Within r²SCAN, La2PtAl3 in R-3m is found to have a mean Bader basin volume (La) of 22.2 Å³, a mean Bader basin volume (Pt) of 30.0 Å³ and a mean Bader basin volume (Al) of 17.6 Å³.
CaAu₃Ge in #107 was studied in r²SCAN, where its mean Bader basin volume (Ca) equals 14.7 Å³, its mean Bader basin volume (Au) equals 24.8 Å³ and its mean Bader basin volume (Ge) equals 16.7 Å³.